{"formula": "CaZnVO4", "sg": "Imma", "xc": "LDA", "remark": "doubtful: it includes the strain energy of another functional's geometry", "enthalpy of mixing ΔH_mix from the Fd-3m end members Ca2VO4 and Zn2VO4 [meV per atom]": 15.87}